r2SCAN+rVV10 shifted to the HSE06 gap run on Na2CdSnS4 (No. 82) finished: threshold energy for direct absorption of 1 per micrometer = 3.05 eV, calculated onset–gap separation (E_onset − E_gap) = 0.08 eV, threshold energy for direct absorption of 10 per micrometer = 3.82 eV, α_dir(589 nm) = 0.00 per μm, ideal solar cell efficiency for a 0.5 μm thick absorber with direct absorption only = 4.0 %
r²SCAN run on YRhBi (No. 216) finished: interband imaginary permittivity ε″ at 0.5 eV = 28, interband imaginary permittivity ε″ at 0.75 eV = 6.6, interband imaginary permittivity ε″ at 1 eV = 2.3, interband imaginary permittivity ε″ at 1.25 eV = 1.3, interband imaginary permittivity ε″ at 1.5 eV = 1.2, interband imaginary permittivity ε″ at 2 eV = 9.9
r2SCAN+U+rVV10 run on VMoO5 (P1) finished: total magnetic moment per atom = 0.1 Bohr magnetons per atom
r2SCAN+rVV10 run on C14H18N2S6 (No. 2) finished: m_e* at 3° from b = 1.9 mₑ, effective mass of electrons at an angle of 4° to the crystallographic a axis = 21 mₑ
r2SCAN+rVV10 run on AlSCl (C2/m) finished: avg. Bader vol. (Al) = 5.0 Å^3, avg. Bader vol. (S) = 33.2 Å^3, avg. Bader vol. (Cl) = 32.8 Å^3
r2SCAN+U run on Sr2CoHfO6 (No. 123) finished: avg. Bader vol. (Sr) = 16.2 Å^3, avg. Bader vol. (Co) = 7.1 Å^3, avg. Bader vol. (Hf) = 9.4 Å^3, avg. Bader vol. (O) = 13.0 Å^3
r²SCAN run on La2MgIr4Sn3 (No. 115) finished: interband imaginary permittivity ε″ at 3 eV = 12, interband imaginary permittivity ε″ at 5 eV = 7.5
r²SCAN run on CaPd4Al8 (I4/mmm) (remark: metallic, and in good metals electrons carry most of the heat) finished: B/G ratio = 1.66, longitudinal sound velocity = 6.43 km/s, S-wave velocity V_S = 3.72 km/s, average sound velocity = 4.12 km/s, Debye temperature θ_D = 486 K, amorphous limit of the lattice thermal conductivity = 1.2 W/mK